Computed values

## NH3-assisted In-O hydrolysis step in aqueous etching of In2O3 (modeled by the In(OH)2(H2O)-OIn(OH)2(H2O) cluster), hydrolysis reaction, 3 additional explicit waters, etchant concentration 1 mol/L
B3LYP-D4/C-PCM results
remark: this method missed its lab check; the metal has fewer neighbors than in many solids, so may react far more easily than its film; the metal may hold too few waters; ωB97M-V's barriers on metals are below measured ones; forms with a further bridge, which can be much lower, were left out
Gibbs energy rise at 25 °C (between the two points that set ωB97M-V's barrier): 32.3 kJ/mol

## Si–H bond-breaking reaction of the model silicon cluster Si(SiH3)2(OH)-H with water in the aqueous phase, pure water, 3 explicit water molecules added, via the associative pathway
B3LYP-D4/C-PCM results
remark: this method missed its lab check
Gibbs energy rise at 25 °C (between the two points that set ωB97M-V's barrier): 110.4 kJ/mol

## Si–C acid hydrolysis by H3O⁺(aq) in SiC or SiCO modeled as a Si(OH)3-CH2SiH3 cluster, dissociative route in 1 M etchant with 3 extra explicit solvent waters
B3LYP-D4/C-PCM results
remark: this method missed its lab check; probably too high, as the hydronium must stay beside the bond
Gibbs energy rise at 25 °C (between the two points that set ωB97M-V's barrier): 160.0 kJ/mol

## aqueous-phase scission of the silicon–oxygen bond in Si(OH)3-OSi(OH)3 (a molecular model for SiO2) by the OH⁻ ion, 6 additional explicit H₂O, etchant at 1 mol L⁻¹, associative reaction path
B3LYP-D4/C-PCM results
remark: this method missed its lab check
Gibbs energy rise at 25 °C (between the two points that set ωB97M-V's barrier): 69.6 kJ/mol

## germanium-silicon bond oxidation by an aqueous etchant of H2O2 plus HF in the GeH2(SiH3)-SiH3 cluster used to model SiGe, microsolvated by 3 additional waters, 1 M etchant with its components preassociated, oxidation in a single step
B3LYP-D4/C-PCM results
remark: this method missed its lab check; ωB97M-V's barriers for Ge and SiGe are far above those from measured etch rates
Gibbs energy rise at 25 °C (between the two points that set ωB97M-V's barrier): 117.3 kJ/mol

## the aqueous oxidation of the Si-H bond of Si(SiH3)3-H (a cluster model of silicon) by H2O2 with H3O⁺, 3 further explicit waters, etchant at 1 mol/L, its parts already together, one-step oxidation
B3LYP-D4/C-PCM results
remark: this method missed its lab check
Gibbs energy rise at 25 °C (between the two points that set ωB97M-V's barrier): 112.4 kJ/mol

## aqueous-phase Si–H scission of Si(OH)F2-H by the OH⁻ ion, 3 additional explicit H₂O, etchant at 1 mol L⁻¹, associative reaction path
B3LYP-D4/C-PCM results
remark: this method missed its lab check
Gibbs energy rise at 25 °C (between the two points that set ωB97M-V's barrier): 81.9 kJ/mol

## hydrolysis of the Si–N bond in the silicon nitride cluster model SiF3-N(SiH3)2 by water in aqueous solution, pure water, 3 explicit water molecules added, via the associative pathway
B3LYP-D4/C-PCM results
remark: this method missed its lab check; ωB97M-V's Si-N barriers are far below those from measured etch rates
Gibbs energy rise at 25 °C (between the two points that set ωB97M-V's barrier): 30.7 kJ/mol

## the aqueous cleavage of the Si-H bond of Si(SiH3)3-H (a cluster model of silicon) by HO2⁻ (keeping its O-O bond), 3 further explicit waters, etchant at 1 mol/L, associative path
B3LYP-D4/C-PCM results
remark: this method missed its lab check
Gibbs energy rise at 25 °C (between the two points that set ωB97M-V's barrier): 88.9 kJ/mol

## oxidation of the Si-Si bond in the silicon cluster model Si(SiH3)3-SiH3 by H2O2 in aqueous solution, multistep oxidation in 1 M etchant with 3 extra explicit solvent waters
B3LYP-D4/C-PCM results
remark: this method missed its lab check
Gibbs energy rise at 25 °C (between the two points that set ωB97M-V's barrier): 130.5 kJ/mol

## aqueous Si-N bond rupture in the Si(OSiH3)3-NHSiH3 cluster model of Si oxynitride with HF as the etching species, 3 additional explicit H₂O, etchant at 1 mol L⁻¹, associative reaction path
B3LYP-D4/C-PCM results
remark: this method missed its lab check; ωB97M-V's Si-N barriers are far below those from measured etch rates
Gibbs energy rise at 25 °C (between the two points that set ωB97M-V's barrier): 66.0 kJ/mol

## the aqueous cleavage of the Zn-O bond of Zn(OH)(H2O)2-OSn(OH)3 (a cluster model of an oxide of In, Ga, Zn or Sn, such as IGZO or ITO) by HF, 3 further explicit waters, etchant at 1 mol/L, a path on which the metal first binds the new group
B3LYP-D4/C-PCM results
remark: this method missed its lab check; the metal has fewer neighbors than in many solids, so may react far more easily than its film; the metal may hold too few waters; ωB97M-V's barriers on metals are below measured ones; forms with a further bridge, which can be much lower, were left out
Gibbs energy rise at 25 °C (between the two points that set ωB97M-V's barrier): 41.9 kJ/mol

## hydrolysis of the Ge–Si bond in the SiGe cluster model Ge(SiH3)3-SiH3 by H2O in aqueous solution, +3 explicit H2O, pure H2O, direct, no adduct
B3LYP-D4/C-PCM results
remark: this method missed its lab check; ωB97M-V's barriers for Ge and SiGe are far above those from measured etch rates
Gibbs energy rise at 25 °C (between the two points that set ωB97M-V's barrier): 217.9 kJ/mol

## Ge(GeH3)(OH)2-GeH3/H2O etch reaction (germanium cluster model, Ge-Ge bond breaking, HF-assisted, aqueous), extra explicit H2O: 3, etchant: 1 mol/L, pathway: direct, no adduct
B3LYP-D4/C-PCM results
remark: this method missed its lab check; ωB97M-V's barriers for Ge and SiGe are far above those from measured etch rates
Gibbs energy rise at 25 °C (between the two points that set ωB97M-V's barrier): 144.2 kJ/mol

## oxidation of GeH(GeH3)(SiH3)-GeH3 (a cluster analogue of SiGe) at its Ge-Ge linkage by H2O2 in aqueous media, oxidation by a one-step mechanism, 1 mol dm⁻³ etchant, 3 explicit water molecules added
B3LYP-D4/C-PCM results
remark: this method missed its lab check; B3LYP-D4 and ωB97M-V disagree, so the saddle may be misplaced; ωB97M-V's barriers for Ge and SiGe are far above those from measured etch rates
Gibbs energy rise at 25 °C (between the two points that set ωB97M-V's barrier): 147.2 kJ/mol

## reaction of WO2(OH)–OWO2OH (model compound for WO3) with HF and the H3O⁺ ion that cleaves the W–O linkage in water, 3 extra explicit H2O, [preassociated etchant] = 1 M, via initial coordination of the entering group to the metal
B3LYP-D4/C-PCM results
remark: this method missed its lab check; the metal has fewer neighbors than in many solids, so may react far more easily than its film; the metal may hold too few waters; ωB97M-V's barriers on metals are below measured ones; forms with a further bridge, which can be much lower, were left out
Gibbs energy rise at 25 °C (between the two points that set ωB97M-V's barrier): 45.3 kJ/mol

## the aqueous cleavage of the Si-N bond of Si(NH2)2(OH)-NHSiH3 (a cluster model of silicon nitride) by OH⁻, no further explicit waters, etchant at 1 mol/L, associative path
B3LYP-D4/C-PCM results
remark: this method missed its lab check; with so few waters the separated reactants lie too high, so the etchant seems too reactive; ωB97M-V's Si-N barriers are far below those from measured etch rates
Gibbs energy rise at 25 °C (between the two points that set ωB97M-V's barrier): 89.9 kJ/mol

## aqueous oxidation of the Si-C bond of Si(OH)3-CH2SiH3 (a cluster model of SiC or SiCO) by H2SO5, extra explicit H2O: 3, etchant: 1 M and preassociated, oxidation: multistep
B3LYP-D4/C-PCM results
remark: this method missed its lab check
Gibbs energy rise at 25 °C (between the two points that set ωB97M-V's barrier): 121.7 kJ/mol

## aqueous-phase scission of the silicon–germanium bond in Si(GeH3)(OH)2-GeH3 (a molecular model for SiGe) by the HF2⁻ ion, 3 additional explicit H₂O, etchant at 1 mol L⁻¹, associative reaction path
B3LYP-D4/C-PCM results
remark: this method missed its lab check; ωB97M-V's barriers for Ge and SiGe are far above those from measured etch rates
Gibbs energy rise at 25 °C (between the two points that set ωB97M-V's barrier): 57.2 kJ/mol

## wet-etch reaction in which liquid water breaks the Si-Si bond of silicon modeled as a SiF3-Si(SiH3)3 cluster, pure water, 3 explicit water molecules added, via the associative pathway
B3LYP-D4/C-PCM results
remark: this method missed its lab check
Gibbs energy rise at 25 °C (between the two points that set ωB97M-V's barrier): 92.7 kJ/mol

## aqueous cleavage of the Si-H bond of Si(OH)-H on an edge of a ten-atom cage cut from silicon and capped with H, as on a (100) face (a cluster model of silicon) by water, pure water, 3 explicit water molecules added, via the associative pathway
B3LYP-D4/C-PCM results
remark: this method missed its lab check
Gibbs energy rise at 25 °C (between the two points that set ωB97M-V's barrier): 122.2 kJ/mol

## aqueous cleavage of the Si-O bond of SiF3-OAs(OH)2 (a cluster model of arsenic-doped oxide) by HF with H3O⁺, reactants plus 3 explicit H2O, preformed etchant complex conc. 1 M, associative mechanism
B3LYP-D4/C-PCM results
remark: this method missed its lab check
Gibbs energy rise at 25 °C (between the two points that set ωB97M-V's barrier): 20.2 kJ/mol

## aqueous cleavage of the Hf-O bond of Hf(OH)3-OZr(OH)3 (a cluster model of doped or mixed HfO2) by HF, 3 additional explicit H₂O, etchant at 1 mol L⁻¹, path starting with binding of the new group at the metal center
B3LYP-D4/C-PCM results
remark: this method missed its lab check; the metal has fewer neighbors than in many solids, so may react far more easily than its film; the metal may hold too few waters; ωB97M-V's barriers on metals are below measured ones; forms with a further bridge, which can be much lower, were left out
Gibbs energy rise at 25 °C (between the two points that set ωB97M-V's barrier): 57.6 kJ/mol

## aqueous cleavage of the Ti-N bond of Ti(NH2)3-NHTi(NH2)3 (a cluster model of a nitrogen-rich nitride of Ti) by water, 3 extra explicit H2O, pure water, hydrolysis reaction
B3LYP-D4/C-PCM results
remark: this method missed its lab check; the metal has fewer neighbors than in many solids, so may react far more easily than its film; the metal may hold too few waters; ωB97M-V's barriers on metals are below measured ones; forms with a further bridge, which can be much lower, were left out
Gibbs energy rise at 25 °C (between the two points that set ωB97M-V's barrier): 26.9 kJ/mol

## hydrolysis of the In–P bond in the InP cluster model In(OH)2(H2O)-PH2 by H2O in aqueous solution, 1 further explicit water, in pure water, hydrolysis
B3LYP-D4/C-PCM results
remark: this method missed its lab check; the metal has fewer neighbors than in many solids, so may react far more easily than its film; the metal may hold too few waters; ωB97M-V's barriers on metals are below measured ones
Gibbs energy rise at 25 °C (between the two points that set ωB97M-V's barrier): 84.5 kJ/mol

## the aqueous cleavage of the Si-N bond of Si(NHSiH3)(OH)2-NHSiH3 (a cluster model of silicon nitride) by F⁻, 3 further explicit waters, etchant at 1 mol/L, associative path
B3LYP-D4/C-PCM results
remark: this method missed its lab check; ωB97M-V's Si-N barriers are far below those from measured etch rates
Gibbs energy rise at 25 °C (between the two points that set ωB97M-V's barrier): 78.2 kJ/mol

## aqueous cleavage of the Si-O bond of SiF-O at a corner of the cage Si4O6, whose other corners bear H (a cluster model of SiO2) by F⁻, 3 additional explicit H₂O, etchant at 1 mol L⁻¹, associative reaction path
B3LYP-D4/C-PCM results
remark: this method missed its lab check; rough, as its top isn't a saddle
Gibbs energy rise at 25 °C (between the two points that set ωB97M-V's barrier): 31.8 kJ/mol

## HF-induced Si–O bond scission in Si(CH3)(OH)2–OSi(OH)3 (low-k OSG cluster model) in water, 3 additional explicit H₂O, etchant at 1 mol L⁻¹, associative reaction path
B3LYP-D4/C-PCM results
remark: this method missed its lab check
Gibbs energy rise at 25 °C (between the two points that set ωB97M-V's barrier): 64.6 kJ/mol

## the aqueous cleavage of the Si-N bond of SiF-NH at a corner of the cage Si4(NH)6, whose other corners bear H (a cluster model of silicon nitride) by OH⁻, 3 further explicit waters, etchant at 1 mol/L, associative path
B3LYP-D4/C-PCM results
remark: this method missed its lab check; ωB97M-V's Si-N barriers are far below those from measured etch rates
Gibbs energy rise at 25 °C (between the two points that set ωB97M-V's barrier): 50.5 kJ/mol

## reaction of Si(OH)3–OSi(OH)F2 (model compound for SiO2) with HF and the H3O⁺ ion that cleaves the Si–O linkage in water, reactants plus 3 explicit H2O, preformed etchant complex conc. 1 M, associative mechanism
B3LYP-D4/C-PCM results
remark: this method missed its lab check
Gibbs energy rise at 25 °C (between the two points that set ωB97M-V's barrier): 51.4 kJ/mol

## the aqueous oxidation of the Si-Si bond of Si(OSiH3)2(SiH3)-SiH3 (a cluster model of silicon under its native oxide) by peracetic acid, 3 further explicit waters, etchant at 1 mol/L, multistep oxidation
B3LYP-D4/C-PCM results
remark: this method missed its lab check
Gibbs energy rise at 25 °C (between the two points that set ωB97M-V's barrier): 78.3 kJ/mol

## Si-N bond breaking by H2O (NH3-assisted, aqueous, Si3N4 cluster model Si(NHSiH3)2F-NHSiH3), 3 additional explicit H₂O, etchant at 1 mol L⁻¹, associative reaction path
B3LYP-D4/C-PCM results
remark: this method missed its lab check; a lower path may exist; ωB97M-V's Si-N barriers are far below those from measured etch rates
Gibbs energy rise at 25 °C (between the two points that set ωB97M-V's barrier): 58.1 kJ/mol